DFT results

Compound	Space group	Functional	Remark	Result
Mo₂O₈TaTi	Pmm2	r2SCAN+rVV10	-	D(E) averaged from about 0.4 eV below to about 0.4 eV above E_F 0.328 states/eV per atom
Ge₂HfO₈Ti	I-42m	PBEsol	-	formation energy from the elements -2.35 eV/atom
MoO₆TaV₂	R3	WC	doubtful: it includes the strain energy of another functional's geometry	formation energy from the elements -2.19 eV/atom
HfLi₂O₆W	R3	SevenNet-0 (machine-learned potential)	-	B_0 120 GPa